{"compound": "Rb₂GeSe₃", "space_group": "#12", "system": "-1.5% biaxial strain in the (001) plane", "method": "DFT-LDA", "hole effective mass (harmonic mean over directions) [m0]": 1.507}
{"compound": "WReTe₄", "space_group": "#187", "method": "r2SCAN meta-GGA", "average DOS within approximately ±0.2 eV of the Fermi level [states/eV per atom]": 0.514}
{"compound": "HfIr₃", "space_group": "#221", "method": "vdW-DF-cx", "average DOS within approximately ±0.2 eV of the Fermi level [states/eV per atom]": 0.690, "average Fermi velocity [10⁵ m/s]": 5.077, "Voigt–Reuss–Hill shear modulus [GPa]": 163.7, "isotropic Young's modulus in the Voigt–Reuss–Hill (VRH) scheme [GPa]": 416.9, "elastic modulus C11 [GPa]": 440.3, "elastic modulus C12 [GPa]": 239.1}
{"compound": "Na6InAuS4", "space_group": "R-3", "method": "PET-OMat-S (machine-learned potential)", "lowest zone-centre optic mode frequency (negative when imaginary) [cm^-1]": -68.50}
{"compound": "Bi₂Te", "space_group": "#164", "system": "+1.5% biaxial strain in the (0001) plane, other dimensions held", "method": "DFT-LDA", "remark": "doubtful", "average DOS within approximately ±0.4 eV of the Fermi level [states/eV per atom]": 0.534}
{"compound": "VNbO₄", "space_group": "#65", "system": "+2% biaxial strain in the (010) plane, other dimensions held", "method": "DFT (PBEsol)", "mean nearest-neighbor separation [angstrom]": 2.003, "minimum first-shell coordination distance d_min of O [angstrom]": 2.000, "first-shell O bond distance (max.) [angstrom]": 2.028}
{"compound": "Sr₆GaP₅", "space_group": "#193", "method": "PET-OMAD-S (machine-learned potential)", "B0 [GPa]": 36}
{"compound": "Zn2GaIn3O8", "space_group": "R-3m", "method": "r2SCAN meta-GGA", "a-axis length [angstrom]": 6.251, "c lattice constant [angstrom]": 15.12, "ρ_calc [g/cc]": 6.552, "mean nearest-neighbor separation [angstrom]": 2.043, "minimum first-shell coordination distance d_min of Zn [angstrom]": 1.967, "first-shell Zn bond distance (max.) [angstrom]": 2.042}